MgCuP [F-43m] | DFT-r2SCAN | mean Bader charge (Mg) 1.65 e | mean Bader charge (Cu) 0.10 e | mean Bader charge (P) -1.76 e
Cr5RhIr6 [Immm] | DFT-r2SCAN | mean Bader charge (Cr) 0.98 e | mean Bader charge (Rh) -0.14 e | mean Bader charge (Ir) -0.79 e
Ti5Se4 [I4/m] | DFT-r2SCAN | mean Bader charge (Ti) 1.08 e | mean Bader charge (Se) -1.35 e
LaAgAl6 [P4/mmm] | DFT-r2SCAN | mean Bader charge (La) 1.39 e | mean Bader charge (Ag) -2.36 e
Mg8PdCu2 [Immm] | DFT-r2SCAN | mean Bader charge (Mg) 1.40 e | mean Bader charge (Pd) -4.37 e | mean Bader charge (Cu) -3.39 e
PaSbH2 [R-3m] | DFT-r2SCAN | mean Bader charge (Pa) 1.85 e | mean Bader charge (Sb) -0.77 e | mean Bader charge (H) -0.54 e
Sr4ScV3O12 [I4/mmm] | r²SCAN+U | mean Bader charge (Sr) 1.63 e | mean Bader charge (Sc) 2.06 e | mean Bader charge (V) 2.28 e | mean Bader charge (O) -1.29 e
Na3GaH6 [Cmc21] | DFT-r2SCAN | mean Bader charge (Na) 0.85 e | mean Bader charge (Ga) 1.07 e | mean Bader charge (H) -0.60 e
Cr4Mn2Al3C3 [C2/c] | DFT-r2SCAN | mean Bader charge (Cr) 0.69 e | mean Bader charge (Mn) 0.37 e | mean Bader charge (Al) 0.31 e | mean Bader charge (C) -1.48 e
Y4CuTeSe2 [P2/m] | r²SCAN+rVV10 | mean Bader charge (Y) 1.67 e | mean Bader charge (Cu) -1.98 e | mean Bader charge (Te) -1.55 e | mean Bader charge (Se) -1.57 e
Bi2OSe2 [Ibam] | DFT-r2SCAN | mean Bader charge (Bi) 1.45 e | mean Bader charge (O) -1.23 e | mean Bader charge (Se) -0.84 e
GaTe (gallium monotelluride) [R3m] | r²SCAN+rVV10 | mean Bader charge (Ga) 0.49 e | mean Bader charge (Te) -0.49 e
Sc12Ni6Cu [Im-3] | DFT-r2SCAN | mean Bader charge (Sc) 1.23 e | mean Bader charge (Ni) -1.89 e | mean Bader charge (Cu) -2.55 e
Ni2InGa2 [P-3m1] | DFT-r2SCAN | mean Bader charge (Ni) -0.46 e | mean Bader charge (In) 0.47 e | mean Bader charge (Ga) 0.23 e
Mn3PdPt12 [P4/mmm] | DFT-r2SCAN | mean Bader charge (Mn) 1.13 e | mean Bader charge (Pd) 0.16 e | mean Bader charge (Pt) -0.30 e
Ba3YTe4 [P2/c] | r²SCAN+rVV10 | mean Bader charge (Ba) 1.33 e | mean Bader charge (Y) 1.82 e | mean Bader charge (Te) -1.45 e
AmICl [Pnma] | r²SCAN+rVV10 | mean Bader charge (Am) 1.49 e | mean Bader charge (I) -0.69 e | mean Bader charge (Cl) -0.80 e
Ti3Rh4Cu [P4/mmm] | DFT-r2SCAN | mean Bader charge (Ti) 1.51 e | mean Bader charge (Rh) -1.13 e | mean Bader charge (Cu) 0.00 e
AgZn15 [P-6m2] | DFT-r2SCAN | mean Bader charge (Ag) -0.38 e | mean Bader charge (Zn) 0.03 e
CePdGa5 [P4/mmm] | DFT-r2SCAN | mean Bader charge (Ce) 1.24 e | mean Bader charge (Pd) -0.96 e | mean Bader charge (Ga) -0.06 e
Lu2CBr2 [P-3m1] | r²SCAN+rVV10 | mean Bader charge (Lu) 1.85 e | mean Bader charge (C) -2.29 e | mean Bader charge (Br) -0.71 e
La2Fe2S5 [Cmc21] | DFT-r2SCAN | mean Bader charge (La) 1.92 e | mean Bader charge (Fe) 1.03 e | mean Bader charge (S) -1.18 e
Tb2Fe17N3 [R-3m] | DFT-r2SCAN | mean Bader charge (Tb) 1.68 e | mean Bader charge (Fe) 0.07 e | mean Bader charge (N) -1.51 e
La5PtAg4 [P4/mmm] | DFT-r2SCAN | mean Bader charge (La) 1.36 e | mean Bader charge (Pt) -1.73 e | mean Bader charge (Ag) -1.27 e